DFT results

Within r²SCAN+SOC, tetragonal La6SnBi in P4/mmm, No. 123 is found to have a density of electronic states g(E) within roughly 0.4 eV on either side of the Fermi level of 1.188 states/eV per atom.

Within r2SCAN meta-GGA, the (110) surface of Pd2AgSb in Fm-3m (4.6 Å film) is found to have a surface energy σ of 0.8 J/m2.